Computed values

initially clean Mo(110) surface with N at a coverage of 7.2 × 10¹⁴ cm⁻², recoil ejection of MoN from the surface, MoN incl. shared ligands, outward surface-normal recoil of 16.71 eV (one trajectory), 10 Mo-Mo, 1 Mo-N, 2 N-Mo surface bonds, Mo 1.01 Å below the top atom, 0.84 nm² cell, 0 K, fragment: kicked atoms plus attached ligands, detached ones removed
functional: r²SCAN molecular dynamics
force pulling the departing fragment back at t = 92.17 fs: 4.11 eV/Å
force pulling the departing fragment back at t = 111.72 fs: 3.89 eV/Å
force pulling the departing fragment back at t = 132.5 fs: -2.71 eV/Å
force pulling the departing fragment back at t = 151.83 fs: 5.17 eV/Å

monoclinic ZrO₂(001), bare and reconstructed, recoil ejection of Zr from the surface, kick along the outward normal to the Zr atom, which has 5 Zr-O bonds to the surface and lies 0.92 Å below the highest atom, 1.07 nm² cell at 0 K, one trajectory after a recoil of 12.57 eV, the departing fragment being the kicked atoms with any ligands that hung on them, less any that have broken away
functional: r²SCAN molecular dynamics
remark: may be off, as the trajectory didn't conserve energy well
force pulling the departing fragment back at t = 110.25 fs: 2.88 eV/Å
force pulling the departing fragment back at t = 140.15 fs: 4.45 eV/Å
force pulling the departing fragment back at t = 174.64 fs: 2.42 eV/Å
force pulling the departing fragment back at t = 220.82 fs: 1.86 eV/Å

rearranged form of amorphous HfO2 with F, then modified (O replaced by 2 F: 1.7 per nm²), recoil ejection of HfF from the surface, simulated at 0 K in a 1.19 nm² cell, one trajectory: HfF (1 Hf-O and 6 Hf-F bonds to the surface, Hf 1.76 Å below the highest atom) kicked as a whole along the outward normal with 16.27 eV, the departing fragment being the kicked atoms plus any ligands held on them, less any that have broken away
functional: r²SCAN molecular dynamics
remark: may be off, as the trajectory didn't conserve energy well; a learned potential made the glass
force pulling the departing fragment back at t = 14.39 fs: 4.63 eV/Å
force pulling the departing fragment back at t = 28.76 fs: 7.00 eV/Å
force pulling the departing fragment back at t = 43.95 fs: 7.92 eV/Å
force pulling the departing fragment back at t = 63.66 fs: 5.10 eV/Å
force pulling the departing fragment back at t = 88.55 fs: -0.09 eV/Å
force pulling the departing fragment back at t = 115.1 fs: 0.20 eV/Å

initially clean Cu(111) surface with H at a coverage of 9.1 × 10¹⁴ cm⁻², recoil ejection of CuH from the surface, CuH incl. shared ligands, outward surface-normal recoil of 5.359 eV (one trajectory), 9 Cu-Cu, 1 Cu-H, 2 H-Cu surface bonds, Cu 0.93 Å below the top atom, 0.66 nm² cell, 0 K, fragment: kicked atoms plus attached ligands, detached ones removed
functional: r²SCAN molecular dynamics
force pulling the departing fragment back at t = 13.99 fs: 0.82 eV/Å
force pulling the departing fragment back at t = 27.11 fs: 0.67 eV/Å
force pulling the departing fragment back at t = 40.23 fs: 1.85 eV/Å
force pulling the departing fragment back at t = 55.63 fs: 2.17 eV/Å
force pulling the departing fragment back at t = 75.43 fs: 1.92 eV/Å
force pulling the departing fragment back at t = 99.63 fs: 1.88 eV/Å

initially bare W(110), then modified (added O: 3.5 per nm²), recoil ejection of WO from the surface, kick along the outward normal to the group WO as a whole with ligands that it shared with its neighbours, which has 10 W-W and 2 O-W bonds to the surface and whose W lies 1.15 Å below the highest atom, 0.85 nm² cell at 0 K, one trajectory after a recoil of 11.77 eV, the departing fragment being the kicked atoms with any ligands that hung on them, less any that have broken away
functional: r²SCAN molecular dynamics
force pulling the departing fragment back at t = 16.03 fs: 4.72 eV/Å
force pulling the departing fragment back at t = 33.18 fs: 4.35 eV/Å
force pulling the departing fragment back at t = 54.18 fs: 5.25 eV/Å
force pulling the departing fragment back at t = 78.18 fs: 0.53 eV/Å
force pulling the departing fragment back at t = 105.16 fs: 3.59 eV/Å
force pulling the departing fragment back at t = 141.16 fs: 3.36 eV/Å

amorphous SiO2 with 4.1 Si-CH3 per nm², recoil ejection of Si(CH3) from the surface, kick along the outward normal to the group Si(CH3) as a whole, which has 3 Si-O bonds to the surface and whose Si lies 2.25 Å below the highest atom, 1.45 nm² cell at 0 K, one trajectory after a recoil of 30.63 eV, the departing fragment being the kicked atoms with any ligands that hung on them, less any that have broken away
functional: r²SCAN molecular dynamics
remark: a learned potential made the glass
force pulling the departing fragment back at t = 42.14 fs: 7.20 eV/Å

Si(110) surface capped with one H per outermost atom and then modified by adding HCl at an areal density of 2.4 nm⁻², recoil ejection of SiHCl2 from the surface, kick along the outward normal to the group SiHCl2 as a whole, which has 1 Si-Si bond to the surface and whose Si lies 1.19 Å below the highest atom, 1.25 nm² cell at 0 K, one trajectory after a recoil of 6.352 eV, the departing fragment being the kicked atoms with any ligands that hung on them, less any that have broken away
functional: r²SCAN molecular dynamics
force pulling the departing fragment back at t = 16.19 fs: 2.03 eV/Å
force pulling the departing fragment back at t = 31.59 fs: 2.15 eV/Å
force pulling the departing fragment back at t = 49.19 fs: 2.03 eV/Å
force pulling the departing fragment back at t = 68.99 fs: 1.24 eV/Å
force pulling the departing fragment back at t = 93.19 fs: 0.49 eV/Å
force pulling the departing fragment back at t = 117.39 fs: 1.30 eV/Å

HCl-dosed clean amorphous InGaZnO₄, 6.0 HCl/nm², recoil ejection of GaCl from the surface, kick along the outward normal to the group GaCl as a whole with ligands that it shared with its neighbours, which has 4 Ga-O and 1 Cl-Zn bonds to the surface and whose Ga lies 3.52 Å below the highest atom, 1.16 nm² cell at 0 K, one trajectory after a recoil of 14.28 eV, the departing fragment being the kicked atoms with any ligands that hung on them, less any that have broken away
functional: r²SCAN molecular dynamics
remark: may be off, as the trajectory didn't conserve energy well; a learned potential made the glass
force pulling the departing fragment back at t = 10.3 fs: 4.06 eV/Å
force pulling the departing fragment back at t = 20.8 fs: 4.99 eV/Å
force pulling the departing fragment back at t = 32.8 fs: 5.23 eV/Å
force pulling the departing fragment back at t = 47.8 fs: 4.36 eV/Å
force pulling the departing fragment back at t = 64.3 fs: 1.55 eV/Å
force pulling the departing fragment back at t = 83.8 fs: 2.26 eV/Å